Relaxed structures from a DFT study of SiHCl adsorbed on Si/Ti-terminated C54-TiSi2(131) (axes a < b < c)

They can include metastable forms and reference structures, such as a clean host or a free molecule. Learned potentials proposed many of the starting structures, and made any amorphous part.

A slab (ClHSi49Ti24), relaxed in rev-vdW-DF2 with the first 36 atoms held:
75
Lattice="11.2998 0 0 -0.3276 9.7828 0 0 0 22.5" pbc="T T F"
Ti 2.534 0.134 6.02
Si -0.004 1.211 6
Si 8.731 2.317 6.04
Ti 6.192 3.394 6.02
Si 3.653 4.472 6
Si 1.088 5.578 6.04
Ti 9.849 6.655 6.02
Si 7.311 7.733 6
Si 4.746 8.839 6.04
Si 6.667 0.95 6.576
Si 4.103 2.057 6.615
Ti 1.564 3.134 6.596
Si 10.325 4.211 6.576
Si 7.76 5.317 6.615
Ti 5.221 6.395 6.596
Si 2.682 7.472 6.576
Si 0.117 8.578 6.615
Ti 8.879 9.656 6.596
Si 4.083 0.167 8.302
Si 1.518 1.274 8.342
Ti 10.279 2.351 8.322
Si 7.74 3.428 8.302
Si 5.175 4.535 8.342
Ti 2.636 5.612 8.322
Si 0.098 6.689 8.302
Si 8.832 7.796 8.342
Ti 6.294 8.873 8.322
Si 8.189 1.013 8.918
Ti 5.651 2.09 8.898
Si 3.112 3.168 8.878
Si 0.547 4.274 8.918
Ti 9.308 5.351 8.898
Si 6.769 6.428 8.878
Si 4.204 7.535 8.918
Ti 1.666 8.612 8.898
Si 10.427 9.69 8.878
Si 5.646 0.201 10.585
Si 0.486 2.395 10.584
Si 4.169 5.653 10.632
Si 7.844 8.887 10.6
Ti 3.045 1.328 10.682
Si 9.245 3.526 10.69
Ti 6.699 4.588 10.672
Si 1.604 6.798 10.71
Ti 10.36 7.854 10.688
Ti 9.72 1.038 11.215
Si 7.231 2.143 11.181
Ti 2.084 4.308 11.225
Si 10.877 5.413 11.173
Ti 5.743 7.55 11.24
Si 3.241 8.682 11.209
Si 0.94 0.014 11.291
Si 4.617 3.255 11.289
Si 8.264 6.512 11.284
Ti 7.166 0.231 12.84
Si 4.789 1.178 12.757
Si 1.795 2.444 12.879
Ti 10.754 3.55 12.885
Si 8.304 4.524 12.922
Ti 3.141 6.845 12.915
Si 5.653 5.698 13.021
Si 0.694 7.87 12.969
Si 9.299 8.974 12.969
Ti 2.595 0.118 13.533
Si 8.718 2.088 13.505
Si 3.543 4.434 13.482
Si 1.033 5.423 13.49
Ti 9.855 6.521 13.454
Si 7.28 7.546 13.509
Si 11.178 1.062 13.56
Ti 6.19 3.19 13.563
Si 4.805 8.617 13.597
Si 3.698 2.317 14.502
H 3.137 1.115 15.38
Cl 5.478 2.747 15.92

A slab (ClHSi49Ti24), relaxed in rev-vdW-DF2 with the first 36 atoms held:
75
Lattice="11.2998 0 0 -0.3276 9.7828 0 0 0 22.5" pbc="T T F"
Ti 2.534 0.134 6.02
Si -0.004 1.211 6
Si 8.731 2.317 6.04
Ti 6.192 3.394 6.02
Si 3.653 4.472 6
Si 1.088 5.578 6.04
Ti 9.849 6.655 6.02
Si 7.311 7.733 6
Si 4.746 8.839 6.04
Si 6.667 0.95 6.576
Si 4.103 2.057 6.615
Ti 1.564 3.134 6.596
Si 10.325 4.211 6.576
Si 7.76 5.317 6.615
Ti 5.221 6.395 6.596
Si 2.682 7.472 6.576
Si 0.117 8.578 6.615
Ti 8.879 9.656 6.596
Si 4.083 0.167 8.302
Si 1.518 1.274 8.342
Ti 10.279 2.351 8.322
Si 7.74 3.428 8.302
Si 5.175 4.535 8.342
Ti 2.636 5.612 8.322
Si 0.098 6.689 8.302
Si 8.832 7.796 8.342
Ti 6.294 8.873 8.322
Si 8.189 1.013 8.918
Ti 5.651 2.09 8.898
Si 3.112 3.168 8.878
Si 0.547 4.274 8.918
Ti 9.308 5.351 8.898
Si 6.769 6.428 8.878
Si 4.204 7.535 8.918
Ti 1.666 8.612 8.898
Si 10.427 9.69 8.878
Si 5.652 0.2 10.581
Si 0.49 2.396 10.595
Si 4.165 5.655 10.633
Si 7.845 8.891 10.604
Ti 3.041 1.331 10.687
Si 9.244 3.527 10.69
Ti 6.695 4.588 10.681
Si 1.603 6.8 10.709
Ti 10.36 7.858 10.691
Ti 9.716 1.044 11.213
Si 7.226 2.141 11.174
Ti 2.08 4.308 11.232
Si 10.876 5.415 11.172
Ti 5.748 7.548 11.226
Si 3.241 8.68 11.202
Si 0.944 0.012 11.295
Si 4.611 3.252 11.287
Si 8.263 6.515 11.279
Si 4.781 1.153 12.734
Ti 7.166 0.24 12.846
Si 1.831 2.448 12.907
Ti 10.759 3.558 12.888
Si 8.305 4.532 12.917
Ti 3.138 6.858 12.914
Si 5.656 5.718 13.034
Si 0.695 7.873 12.971
Si 9.308 8.985 12.975
Ti 2.596 0.109 13.548
Si 11.17 1.078 13.541
Si 8.717 2.106 13.512
Ti 6.181 3.188 13.537
Si 3.551 4.467 13.486
Si 1.032 5.435 13.489
Ti 9.857 6.528 13.452
Si 7.287 7.553 13.5
Si 4.836 8.588 13.589
Si 3.877 2.394 14.501
H 5.271 2.611 15.284
Cl 3.038 0.974 15.986

A slab (ClHSi49Ti24), relaxed in rev-vdW-DF2 with the first 36 atoms held:
75
Lattice="11.2998 0 0 -0.3276 9.7828 0 0 0 22.5" pbc="T T F"
Ti 2.534 0.134 6.02
Si -0.004 1.211 6
Si 8.731 2.317 6.04
Ti 6.192 3.394 6.02
Si 3.653 4.472 6
Si 1.088 5.578 6.04
Ti 9.849 6.655 6.02
Si 7.311 7.733 6
Si 4.746 8.839 6.04
Si 6.667 0.95 6.576
Si 4.103 2.057 6.615
Ti 1.564 3.134 6.596
Si 10.325 4.211 6.576
Si 7.76 5.317 6.615
Ti 5.221 6.395 6.596
Si 2.682 7.472 6.576
Si 0.117 8.578 6.615
Ti 8.879 9.656 6.596
Si 4.083 0.167 8.302
Si 1.518 1.274 8.342
Ti 10.279 2.351 8.322
Si 7.74 3.428 8.302
Si 5.175 4.535 8.342
Ti 2.636 5.612 8.322
Si 0.098 6.689 8.302
Si 8.832 7.796 8.342
Ti 6.294 8.873 8.322
Si 8.189 1.013 8.918
Ti 5.651 2.09 8.898
Si 3.112 3.168 8.878
Si 0.547 4.274 8.918
Ti 9.308 5.351 8.898
Si 6.769 6.428 8.878
Si 4.204 7.535 8.918
Ti 1.666 8.612 8.898
Si 10.427 9.69 8.878
Si 0.521 2.394 10.631
Si 4.183 5.636 10.626
Si 7.826 8.905 10.618
Si 5.605 0.253 10.679
Ti 3.048 1.325 10.681
Si 9.263 3.514 10.68
Ti 6.719 4.575 10.653
Si 1.61 6.779 10.674
Ti 10.354 7.854 10.661
Ti 9.724 1.038 11.191
Si 7.228 2.141 11.178
Si 10.884 5.411 11.184
Ti 5.744 7.557 11.216
Si 3.221 8.675 11.201
Si 0.95 0.003 11.264
Si 4.62 3.248 11.288
Ti 2.086 4.301 11.26
Si 8.264 6.519 11.269
Ti 7.155 0.279 12.88
Si 4.669 1.254 12.925
Ti 10.796 3.538 12.894
Si 8.335 4.534 12.889
Ti 3.148 6.784 12.886
Si 0.643 7.845 12.87
Si 1.976 2.439 12.975
Si 5.662 5.708 12.953
Si 9.314 9.001 12.972
Ti 6.215 3.239 13.445
Ti 9.847 6.532 13.443
Si 11.217 1.066 13.467
Si 8.758 2.105 13.526
Si 3.718 4.262 13.481
Si 1.003 5.453 13.486
Si 7.324 7.547 13.45
Si 4.878 8.6 13.494
Ti 2.201 9.768 13.572
Si 3.483 7.523 15.165
Cl 2.352 9.524 15.937
H 4.191 7.455 16.486
